First-principles data

## hydroxylated (1̄11) surface of monoclinic ZrO₂ with 4.5 bridging OH groups per nm², surface Zr atom (bonded to 6 O; 1.4 Å below the adsorbate-free surface's top heavy atom) beside intact adsorbed SiMe3(NMe2), coverage 0.75 per nm²
r2SCAN ΔSCF on r2SCAN+rVV10 geometries results
remark: its lab check passed, but had no case like this; a bond of the surface opens; less sure for a transition metal in a compound
binding energy offset of the zirconium 3d5/2 photoemission peak from the substrate's own peak: 0.28 eV
initial-state component of the Zr 3d5/2 binding energy shift with respect to the substrate line: 0.22 eV
final-state contribution to the Zr 3d5/2 core-level shift relative to the substrate peak: 0.06 eV